Computed values

O vacancy decorated with 2 H atoms in the interfacial region of orthorhombic HfO2(100) on amorphous SiO2, in o-HfO2, 0.7 Å away from interface 1; r2SCAN (remark: one site in one model; a metastable level in HSE06; the passivant doesn't stay bonded at the defect; its depth differs with its charge; the same calculation in HSE06 missed its lab check); (+4/+3) charge transition level above the VBM of orthorhombic HfO2: 2.78 eV; (+3/+2) charge transition level above the VBM of orthorhombic HfO2: 0.58 eV